Calculated properties

Crystal	Case	Theory	Average total IAO charge on the outer-sphere water molecules [e]
aqueous-phase C$_{4}$H$_{5}$O$_{5}$⁻	singlet, protonated at alcohol O and carboxyl O; ligand, in any protonation state: L-malate	ωB97M-V/SMD//B3LYP-D4 with 12 explicit outer waters	-0.28